Computed values

| crystal | system | method | result |
|---|---|---|---|
| insertion GaF3(g) + SiHCl(g) → Ga(SiHClF)F2(g) | - | ωB97X-D3(BJ) | reacting Ga-F bond length in reactant 1 1.73 Å; BO_Mayer(Ga–F) of the reacting bond in reactant 1 1.06; Hirshfeld partial charge on the Ga atom of the first reactant 0.83 e |
| reactant complex (RC) of the protolysis GaF2I(g) + HI(g) → GaFI2(g) + HF(g) | multiplicity = 1 | ωB97X-D3(BJ) | d(Ga–F) for the bond broken by the reaction 1.76 Å; Mayer bond order of the Ga–F bond broken in the reaction 0.96; d(H–I) for the bond broken by the reaction 1.61 Å; Mayer bond order of the H–I bond broken in the reaction 0.96; gallium–iodine distance for the bond that the reaction forms 2.81 Å; Mayer bond order of the new Ga–I bond made by the reaction 0.35 |